DFT results

SnAsS3 in R-3, no. 148 | r2SCAN+rVV10 | density 3.783 g/cm³ | mean distance to the nearest neighbour 2.309 Å | lattice constant a 6.700 Å | lattice constant c 19.63 Å | mean distance from the As site to its 4 nearest neighbours 2.233 Å
Au5Zn3 in P4/mmm | HSE | theoretical band gap 0.00 eV